Simulation summary

Calculations on RuRh2Al3 (P-3m1) (on the lattice of RuNi2Al3) with HSE06 yield a calculated E_g of 0.00 eV. With r2SCAN, we obtain for MnFe2Ni (P4/mmm) a calculated E_g of 0.00 eV. Calculations on C6H12N2S4 (P-1) with rVV10 yield a calculated E_g of 0.43 eV. Calculations on Bi2S2Se (R-3m) with rVV10 yield a calculated E_g of 0.60 eV.